Simulation summary

Task: estimate the HSE06 result for NaTlMoCl6 (space group P-31c, #163).
Answer: theoretical band gap E_g 1.39 eV

Task: estimate the r2SCAN+rVV10 result for TlAcCl (space group R-3m, #166).
Answer: hole effective mass in the ab plane 1.6 m0 and hole mass parallel to the c-axis 4.7 m0

Q: What does r2SCAN+rVV10 give for KMnPuTe3 (space group P21/m, #11)?
A: The V/N is 35.3 A^3/atom.

Q: What does r2SCAN give for SrCa2SnH2 (space group Cmcm)?
A: The average atomic basin volume of strontium from Bader analysis is 20.7 Å3, the average atomic basin volume of calcium from Bader analysis is 16.2 Å3, the average atomic basin volume of tin from Bader analysis is 64.4 Å3 and the average atomic basin volume of hydrogen from Bader analysis is 11.7 Å3.

Task: estimate the r2SCAN+rVV10 result for RbPrHgSe3 (space group Cmcm, #63).
Answer: energy offset between the first and second valence bands 0.01 eV

Task: estimate the r2SCAN+rVV10 result for EuAg2Te2 (space group P-3m1, #164).
Answer: conduction-band density-of-states effective mass 0.058 m0, N_c at 300 K 3.5e+17 cm⁻³, energy difference from the first conduction band to the next with the same spin 0.75 eV, energy of the opposite-spin conduction band minimum above the CBM 0.17 eV, hole eff. mass 1.3 m0 and hole DOS mass m_dh 1.6 m0

Task: estimate the r2SCAN+U+rVV10 result for Tl2SrFeBr6 (space group P-1, #2).
Answer: energy offset ΔE to the next same-spin valence band 0.25 eV

Task: estimate the r2SCAN result for ZrCuGe (space group Pnma, #62).
Answer: ρλ along the worst axis 25.6 ×10⁻¹⁶ Ω m²

Task: estimate the r2SCAN result for La2HfPt4Ge3 (space group P-4m2, #115).
Answer: shortest Pt–Ge bond length 2.47 angstrom, shortest Hf–Pt bond length 2.64 angstrom and shortest La–Ge bond length 3.30 angstrom

Task: estimate the r2SCAN result for Mg2Fe3Sn (space group R-3m, #166).
Answer: N(E_F) with SOC 0.71 per eV per atom

Q: What does r2SCAN shifted to the HSE06 gap give for Ac3Cu2AlO9 (space group P-3m1)?
A: The index of refraction at 589 nm for light polarized perpendicular to the c-axis is 3.78 and the refractive index n_c at 589 nm is 3.44.

Task: estimate the r2SCAN result for CaRh6SiP3 (space group P-6m2).
Answer: ε″ (interband, 0.5 eV) 46, ε″ (interband, 0.75 eV) 36, ε″ (interband, 1 eV) 26, ε″ (interband, 1.25 eV) 21, ε″ (interband, 1.5 eV) 20 and ε″ (interband, 2 eV) 22

Q: What does r2SCAN give for Cu6Au3Ga (space group P21/m, #11)?
A: The N(E_F) with SOC is 0.29 per eV per atom.

Task: estimate the r2SCAN+U result for Ce3AmV4O16 (space group P-4m2).
Answer: average atomic basin volume of cerium from Bader analysis 16.9 Å3, average atomic basin volume of americium from Bader analysis 17.4 Å3, average atomic basin volume of vanadium from Bader analysis 7.5 Å3 and average atomic basin volume of oxygen from Bader analysis 15.9 Å3

Q: What does r2SCAN give for Mg2HfIr3 (space group Cmmm, #65)?
A: The mean atoms-in-molecules (AIM) charge on Mg is 1.62 e, the mean atoms-in-molecules (AIM) charge on Hf is 1.81 e and the mean atoms-in-molecules (AIM) charge on Ir is -1.68 e.

Task: estimate the r2SCAN result for Y2CoSn4 (space group Amm2, #38).
Answer: mean atoms-in-molecules (AIM) charge on Y 1.60 e, mean atoms-in-molecules (AIM) charge on Co -0.66 e and mean atoms-in-molecules (AIM) charge on Sn -0.63 e

Q: What does r2SCAN give for V6CS2 (space group C2/m)?
A: The abs. cross section per particle volume (small sphere in water, 400–700 nm) is 12 μm²/μm³ and the abs. cross section per particle volume (small sphere in water, 700–1350 nm) is 3.9 μm²/μm³.

Task: estimate the r2SCAN+U result for Cr2P5O16 (space group P2/c, #13).
Answer: saturation magnetisation μ_0M_s 0.19 T

Q: What does r2SCAN+U give for MgFeAlO4 (space group Imma, #74)?
A: The conduction-band density-of-states effective mass is 20 m0, the N_c at 300 K is 2.2e+21 cm⁻³, the energy difference from the first conduction band to the next with the same spin is 0.00 eV, the hole eff. mass is 1.8 m0, the hole DOS mass m_dh is 4.3 m0 and the effective density of states in the valence band at 300 K is 2.2e+20 cm⁻³.

Task: estimate the r2SCAN result for HfPd8In2 (space group C2/m, #12).
Answer: magnitude of C_Q(In) 87.6 MHz and highest In NQR frequency 14.5 MHz

Q: What does r2SCAN give for YPtZnAl2 (space group I4mm)?
A: The ρλ along the worst axis is 15.7 ×10⁻¹⁶ Ω m².

Q: What does r2SCAN give for Ca4Co3C5 (space group P-1, #2)?
A: The average atomic basin volume of calcium from Bader analysis is 13.8 Å3, the average atomic basin volume of cobalt from Bader analysis is 19.3 Å3 and the average atomic basin volume of carbon from Bader analysis is 15.2 Å3.

Q: What does r2SCAN+rVV10 give for RbAgI4 (space group C2/m, #12)?
A: The shortest Ag–I bond length is 2.71 angstrom, the I–I nearest-neighbor distance is 2.81 angstrom and the shortest Rb–I bond length is 3.60 angstrom.

Q: What does r2SCAN shifted to the HSE06 gap give for Li2CdSiO4 (space group Pnma, #62)?
A: The static refractive index n(0) is 1.70, the clamped-ion dielectric permittivity ε(∞) is 2.90, the index of refraction n for 589 nm light is 1.72, the long-wavelength refractive-index anisotropy is 0.024, the birefringence value (Δn) at λ = 589 nm is 0.026 and the Abbe's number is 47.

Task: estimate the r2SCAN result for Y6Pd2O (space group P21/c, #14).
Answer: oxygen electric field gradient (V_zz) -0.74 ×10²¹ V/m², (V_xx − V_yy)/V_zz at the O site 0.89, magnitude of C_Q(O) 0.460 MHz and highest O NQR frequency 0.124 MHz

Q: What does r2SCAN give for Hf2NbAl (space group P4/mmm, #123)?
A: The ε″ (interband, 3 eV) is 15 and the ε″ (interband, 5 eV) is 7.8.

Q: What does r2SCAN give for CaLa3N4 (space group Pm-3m, #221)?
A: The magnetic moment is 0.12 μB per atom.

Task: estimate the r2SCAN result for Y3Au2Zn9 (space group Immm, #71).
Answer: unscreened Drude plasma energy 3.86 eV, minimum unscreened plasma energy over polarizations 3.25 eV, energy of the lowest plasmon mode 13.20 eV, plasmonic quality factor −ε_1/ε_2 at 633 nm 0.51, α_s (opaque sample) 35 % and T_vis of a 10 nm film 26 %

Task: estimate the r2SCAN result for Ti2V2Ni (space group I4/mmm).
Answer: density ρ 6.07 g/cm3

Task: estimate the HSE06 result for LiCoMnO4 (space group Imma, #74).
Answer: maximum magnitude of the atomic-sphere moment μ(Mn) 2.67 μB

Q: What does r2SCAN give for Ba6PdPtAu (space group P-31c, #163)?
A: The V/N is 45.6 A^3/atom.

Task: estimate the r2SCAN result for ScCo2Al (space group Fm-3m, #225).
Answer: unscreened Drude plasma energy 3.25 eV, energy of the lowest plasmon mode 15.83 eV, α_s (opaque sample) 48 %, T_vis of a 10 nm film 25 % and ⟨ε_2^inter⟩ (800–2500 nm) 23